- trigonal CoPdNi2 in P3m1, trigonal, (11-20) surface, 5.1 Å film: HSE06 hybrid DFT (remark: doubtful: the run may have ended in a false, metastable or unconverged electronic or spin state) net spin moment 1.0 μ_B/atom
- orthorhombic Co6Ni3Cu in Amm2, orthorhombic: r2SCAN meta-GGA net spin moment 1.3 μ_B/atom
- Cr2Rh5, (001)-oriented slab, about 10 Å thick ({11-23} on the underlying hexagonal axes), with Ni for the outermost Rh: DFT (PBEsol) net spin moment 0.2 μ_B/atom
- Fe4Pt5 in I4/mmm, (110) surface, 22.7 Å film: r2SCAN meta-GGA net spin moment 1.7 μ_B/atom
- tetragonal Fe2Pt3Ni in P4/mmm, tetragonal, (110) surface, 5.7 Å film: DFT (PBEsol) net spin moment 1.3 μ_B/atom
- FePt4 in I4/m, (100) surface, 6.1 Å film: HSE06 hybrid DFT net spin moment 1.1 μ_B/atom
- hexagonal BaCrS3 in P6_3/mmc, hexagonal, (10-10) surface, 11.4 Å film: r2SCAN meta-GGA net spin moment 0.4 μ_B/atom
- tetragonal MnPd4Al5 in P4/mmm, tetragonal: DFT (PBEsol) net spin moment 0.1 μ_B/atom
- Fe2P2O7, (010) film, about 12 Å thick, with Sn for the outermost Fe: r2SCAN meta-GGA net spin moment 0.5 μ_B/atom
- hexagonal ScFe5 in P6/mmm, hexagonal: TASK net spin moment 1.9 μ_B/atom
- tetragonal Fe5Ir in P4/mmm, tetragonal: r2SCAN meta-GGA net spin moment 2.5 μ_B/atom
- tetragonal YbMn2Ge2 in I4/mmm, tetragonal, (100) surface, 5.8 Å film: r2SCAN meta-GGA (remark: 4f moments left out) net spin moment 1.3 μ_B/atom